Calculated properties

- Y4S2TeSeH4 in C2/m: PET-OMAD-S (machine-learned potential) formation energy -1.49 eV per atom